Task: estimate the ωB97M-V//ωB97X-D3(BJ) result for gaseous BF3(OH2) (name: aquatrifluoroboron) (remark: not checked against measurements; spin-contaminated; not a one-electron transition, so may not be a spectrum's first strong band).
Answer: VDE (fragmented anion, loosely held together) 5.98 eV

Q: What does ωB97M-V//ωB97X-D3(BJ) give for dissociative electron capture by gaseous SiOF(OH) to form the SiOF⁻ anion and neutral OH (remark: not checked against measurements)?
A: The thermodynamic threshold energy at 0 K is 2.32 eV.

Q: What does DD-PBE0 on HSE06 geometries give for the hydrogen–oxygen complex (Hᵢ–Oᵢ) in monoclinic HfO₂ in P2₁/c (charge 0, spin 1/2, about C1 symmetry, nucleus: Hf with 7 O at 2.03 to 2.26 Å, 2.19 Å from the atom with the most spin) (remark: this charge is never the stable one)?
A: The Voronoi atomic spin population ρ is -0.010 electrons.

Task: estimate the HSE06 hybrid DFT result for L12 Pd3Sn in Pm-3m (r2SCAN structure).
Answer: ρ₀λ product (constant mean free path approximation) 36.4 ×10⁻¹⁶ Ω m²

Q: What does ωB97M-V/SMD//B3LYP-D4 give for the aqueous cleavage of the Ge-Sn bond of Ge(OH)3-SnH3 (a cluster model of GeSn) by water (3 further explicit waters, in pure water, associative path) (remark: this method missed its lab check; the change with temperature is unreliable)?
A: The largest free energy barrier at 80 °C measured from the reactants or any preceding minimum is 146.4 kJ mol⁻¹, the log10 of the pseudo-first-order Eyring rate constant per bond in s⁻¹ at 80 °C in pure water is -8.8, the largest free energy barrier at 160 °C measured from the reactants or any preceding minimum is 160.2 kJ mol⁻¹ and the log10 of the pseudo-first-order Eyring rate constant per bond in s⁻¹ at 160 °C in pure water is -6.4.

Q: What does RPBE//rev-vdW-DF2 give for the bond scission of adsorbed SiH₃ that gives SiH₂* and H* on molybdenum (321) (remark: not checked against measurements)?
A: The reaction energy with each species adsorbed separately is -0.48 eV.

Q: What does r²SCAN+rVV10 give for the reaction HCl(g) → HCl(surface, split or whole) on structurally rearranged OH-functionalized amorphous SiO₂ that has adsorbed 0.7 HCl molecules per square nanometer (lateral cell area of 1.45 nm²) (remark: not checked against measurements; one patch of a glass that a learned potential made)?
A: The mean energy change of the reaction on going from zero to this coverage is -0.49 eV.

Q: What does HSE06-D3//r²SCAN+rVV10 give for Co(CO)3(NO) adsorbed on amorphous Al2O3 with 7.2 OH per nm² (coverage 0.90 per nm², intact) (remark: not checked against measurements; one small patch, and a learned potential made the glass; the surface is metastable, as it has a lower form)?
A: The energy of adsorption, negative when adsorption is favorable is -0.71 eV.

Task: estimate the DFT (PBEsol) result for interstitial W at the 1/2⟨111⟩ screw dislocation in W in Im-3m (Burgers vector 1/2⟨111⟩, line along ⟨111⟩, one defect per 8.2 Å of line).
Answer: distance from the dislocation core center to the most stable site 1.4 Å and ΔV/V (Voronoi) of its most favorable site in the clean core 2.8 %

Q: What does r²SCAN+rVV10 give for a surface N atom (bonded to H and 3 Ga; level with the adsorbate-free surface's top heavy atom) beside reacted H2S (split into SH (on Ga) and H (on N)) on bare GaN(10-10) (coverage 1.01 per nm²) (remark: other products may be lower)?
A: The N–H bond length is 1.02 Å, the minimum N–Ga bond length is 1.94 Å and the N-Ga bond length (max) is 1.96 Å.

Q: What does optB88-vdW on rev-vdW-DF2 geometries give for an ordered monolayer of the thiol C11H24S (R-SH → RS* + ½ H2, R = undecyl) on Ag(111) (clean surface) (coverage 4.63 molecules nm⁻², 1 per surface cell) (remark: not checked against measurements; noisy by about 0.05 eV)?
A: The bare-surface work function Φ_0 is 4.80 eV.

Task: estimate the DFT-LDA result for tetragonal (P42/nmc) Hf0.5Zr0.5O2 with Dy on 18.8% of the cation sites and compensating vacancies on 4.69% of the O sites (stress-free, one quasi-random Hf13Zr13Dy6O61 cell) (remark: the same calculation in r2SCAN+rVV10 missed its lab check; the tetragonal cell is distorted, and is tetragonal only on average; nearer to cubic than to tetragonal).
Answer: one third of the trace of the static dielectric tensor at fixed strain 28.2, minimum principal static dielectric constant (clamped, constant strain) 25.8, median principal value of the static relative permittivity tensor, constant strain 27.4 and largest principal static ε_r at constant strain 31.4

Q: What does ωB97X-D3(BJ) give for the gas-phase abstraction Ru(C6H6)(chd) + NH2 → Ru(cyclo[CH2CHCHCHCHCH])(C6H6) + NH3 (chd: 1,3-cyclohexadiene)?
A: The d(C-H) for the reacting bond of reactant 1 is 1.10 Å, the Mayer bond order of the reacting C-H bond in the first reactant is 0.94, the atomic charge of Ru in the first reactant from Hirshfeld population analysis is 0.32 e and the Hirshfeld charge of the reaction-site C atom in the first reactant is -0.08 e.

Q: What does r²SCAN with semicore states give for a Zn atom (bonded to 4 O at 1.92 to 2.13 Å) in amorphous oxide with a metal composition of In:Ga:Zn = 2:2:1 (pristine, quenched model 8) (remark: such values missed their lab check; a learned potential made the glass)?
A: The C_Q(⁶⁷Zn) is 30.7 MHz.

Task: estimate the RPBE result for the Mg solute–vacancy exchange jump into a neighboring Ru site of Ru in P6₃/mmc (2.7 Å hop along (1, 1, 0) in fractional coordinates) (remark: not checked against measurements).
Answer: energy barrier E_b 0.72 eV

Q: What does r²SCAN ΔSCF give for a Ti atom (bonded to 1 O at 2.05 Å and 5 N at 2.08 to 2.12 Å; bonded to the added O; 2.1 Å into the electrode from the electrode's outer plane) at O on N's site (in the electrode's outer plane) in a stack of TiN(001)/a-HfO₂/TiN(001) MIM structure (remark: atoms' shifts narrowly missed their lab check; one small model of the interface; the stack has a lower, rebuilt form)?
A: The Fermi-level-referenced Ti 2p3/2 binding energy (calibrated with one measured line) is 455.20 eV and the Ti 2p core-level shift (CLS) referenced to the mean binding energy within the electrode in the absence of the defect is 0.02 eV.